Calculated properties

* wurtzite gallium(III) nitride, iron replacing gallium next to a lithium interstitial defect, Q = +1, S = 5/2, point group ~Cs: DD-PBE0 on HSE06 geometries net spin magnetization summed over all Fe sites 4.07 electrons, net spin magnetization summed over all Ga sites 0.11 electrons, net spin magnetization summed over all Li sites 0.01 electrons, net spin magnetization summed over all N sites 0.80 electrons